Calculated properties

When the (110) surface of K3GaP2 in C2/c (14.6 Å film) is calculated with DFT (PBE), the theoretical energy band gap is 1.15 eV.
When the (010) surface of K2Au2GeSe4 in Fddd (14.0 Å film) is calculated with DFT-LDA, the theoretical energy band gap is 1.33 eV.